Calculations on BCl3 on fluorinated bixbyite Y2O3(111) (9.3 F/nm²) (adsorbed as the whole molecule, 0.52 per square nanometre) with r²SCAN+rVV10 (remark: one of several forms of this termination) yield a shortest bond length between an Cl atom of the adsorbate and an Y atom of the surface of 2.81 angstrom, a shortest bond length between an B atom of the adsorbate and an O atom of the surface of 1.40 angstrom and a maximum change in B–Cl bond length upon adsorption of 0.204 angstrom.